Simulation summary

PBEsol gives a neutral vacant Pt site (Va_Pt) (next to 8 Pt and 4 Sn) in SnGaPt₆ (space group No. 123) (relative to the pure elements, supercell of 32 atoms) (remark: doubtful: it includes the strain energy of another functional's geometry) a formation energy of 0.98 eV.

PBEsol predicts that Cu at the Au position (Cu_Au) in AuMg₅ (space group No. 155) (1 in every 4 substituted) (remark: doubtful) has a density of states within about 0.4 eV of the Fermi level of 0.346 states/eV per atom.

LDA gives a (112̄0) slab of NbHfN₂ (space group No. 164) (4.5 Å thick film) a work function of 4.13 eV.

PBE predicts that a (010) slab of Cd₃MgS₂Se₂ (space group No. 8) (6.3 Å thick film) has an electron affinity of 3.87 eV.

PBEsol predicts that Zn at the Ga position (Zn_Ga) in GaIn (space group No. 221) (1 in every 16 substituted) (remark: doubtful) has a density of states within about 0.4 eV of the Fermi level of 0.455 states/eV per atom.

vdW-DF-C09 predicts that Bi₂Sb₂Se₃Te₃ (space group No. 8) (remark: doubtful: the gap is so narrow that the bands may be inverted) has a hole mass (harmonic mean over directions) of 0.091 m_e.

r2SCAN predicts that Co at the Ti position (Co_Ti) in TiNaO₂ (space group No. 160) (1 in every 7 substituted) has a substitution energy of 2.16 eV.

PET-OMat-S (machine-learned potential) gives a (110) slab of AlGaCu (space group No. 216) (6.1 Å thick film) a surface energy of 1.05 J/m2.

PBEsol gives Al₂In₂SbPAs₂ (space group No. 6) (remark: doubtful: the gap is so narrow that the bands may be crossed or inverted) a calculated band gap of 0.14 eV.

PBEsol gives the (0001) surface of ilmenite-type LiNbO3 (space group R-3) (14.2 Å film) a mean distance to the nearest neighbour of 1.921 Å, a distance between the film's outermost nuclei of 12.42 Å and a shortest distance between two atoms of 1.880 Å.

PBE+D3 predicts that In₄Sb₃P (space group No. 215) has a volume of 33.4 Å³/atom.

PBEsol gives a neutral B vacancy in InBAl2Sb4 (space group Pmm2) (32-atom cell, from the pure elements) a formation energy of -0.26 eV.

PBE gives Cs2PbSnI3Cl3 (space group Pmmm) a mean distance from I to its 2 nearest neighbours of 3.154 Å.

PBEsol predicts that a (001) slab of CaRb₂H₄ (space group No. 139) (14.6 Å thick film) has an electron affinity of 1.01 eV.

MACE-MPA-0 (machine-learned potential) gives a (0001) slab of Rh₃W (space group No. 194) (10.8 Å thick film) a surface energy of 2.25 J/m2.

r2SCAN gives TaNb3 (space group Fm-3m) a bulk modulus of 182 GPa.

PW91 predicts that a (111) slab of L12 FeNi₃ (space group No. 221) (4.0 Å thick film) (remark: doubtful) has a spin polarisation near the Fermi level of -72.82 %.

r2SCAN predicts that Al₃S₄ (space group No. 141) has a density of states within about 0.4 eV of the Fermi level of 0.224 states/eV per atom.

PBEsol predicts that a neutral vacant Zr site (Va_Zr) in ZrHfC₂ (space group No. 123) (relative to the pure elements, supercell of 32 atoms) (remark: doubtful: it includes the strain energy of another functional's geometry) has a formation energy of 9.47 eV.

PBEsol predicts that a (112̄0) slab of AlGa₂BAs₄ (space group No. 156) (5.8 Å thick film) has a surface energy of 0.59 J/m2.

r2SCAN predicts that a (101̄0) slab of alpha-Hf (13.9 Å thick film) has a work function of 3.91 eV. Measurements on Hf (P63/mmc) find a work function of 3.53 eV (Richardson plot, bulk metal, thermionic emission).

PBEsol predicts that a neutral H interstitial defect (Hᵢ) in B₂PAs (space group No. 115) (periodic cell with 32 atoms) has a net spin moment of the cell of 0.926 μB and a largest spin moment on one atom of 0.168 μB.

r2SCAN predicts that Ba4TiFeTa2O12 (space group I4/mmm) has a formation energy of -3.17 eV/atom.

PBEsol predicts that a (001) slab of SnGeO₄ (space group No. 113) (12.2 Å thick film) has a surface energy of 2.33 J/m2.